Calculated properties

V3GeO8 [Immm] by DFT (PBEsol) (remark: doubtful: the cell and its end members may not have kept one structure) -> mixing enthalpy with respect to P42/mnm GeO2 and P42/mnm VO2 28.58 meV atom⁻¹